When Hf₂ZnGe₂ (hafnium zinc germanide) (#12) is calculated with r²SCAN, the interband part of Im ε(ω) at a photon energy of 0.5 eV is 65, the interband part of Im ε(ω) at a photon energy of 0.75 eV is 46, the interband part of Im ε(ω) at a photon energy of 1 eV is 36, the interband part of Im ε(ω) at a photon energy of 1.25 eV is 33, the interband part of Im ε(ω) at a photon energy of 1.5 eV is 27 and the interband part of Im ε(ω) at a photon energy of 2 eV is 22.

When LaYNi₂Si₄ (lanthanum yttrium nickel silicide) (#38) is calculated with r²SCAN, the interband part of Im ε(ω) at a photon energy of 3 eV is 13 and the interband part of Im ε(ω) at a photon energy of 5 eV is 10.

We ran r²SCAN on Sc5Ni4Pt (P4/mmm) and found that its interband part of Im ε(ω) at a photon energy of 3 eV is 10 and its interband part of Im ε(ω) at a photon energy of 5 eV is 12.

When ZrP2 (P4/nmm) is calculated with r²SCAN, the interband part of Im ε(ω) at a photon energy of 3 eV is 17 and the interband part of Im ε(ω) at a photon energy of 5 eV is 15.